Calculated properties

Compound & Case & Theory & Remark & Result \\
\hline
α-cristobalite SiO2(101) with 4.9 single silanols per nm² & Si atom (in C3H9O4Si; bonded to 2 O and C, and to O of the surface) of the adsorbed product of the step O-SiMe2(OMe)* + O3 → O-SiMe(OMe)(OOOMe)* (earlier: SiMe2(OMe)2 binds at O-H and loses OMe as MeOH), coverage 0.61 per nm² & r²SCAN ΔSCF on r²SCAN+rVV10 geometries & its lab check passed, but had no case like this; the product may have lower forms & Si 2p3/2 core-level binding energy (CLBE, from the surface's pre-adsorption vacuum level, aligned to one measured peak) 108.12 eV; Si 2p3/2 binding energy shift relative to the substrate peak -0.52 eV; initial-state Si 2p3/2 chemical shift referenced to the substrate signal -0.44 eV; Si 2p3/2 final-state shift vs. the substrate line -0.08 eV \\
Si0.5Ge0.5(100)-(2×1) with the dangling bond of every dimer atom saturated by one H & surface Si atom (bonded to H, Si and Ge, and to C of the adsorbate; 0.1 Å above the adsorbate-free surface's top heavy atom) beside reacted C2H2 (inserted into a surface Ge-Si bond), 0.82 nm⁻² coverage & HSE06 ΔSCF on r²SCAN+rVV10 geometries & one random arrangement of the alloy; other products may be lower & Si 2p3/2 core-level binding energy (CLBE, from the surface's pre-adsorption vacuum level, aligned to one measured peak) 104.37 eV; Si 2p3/2 binding energy shift relative to the substrate peak 0.36 eV \\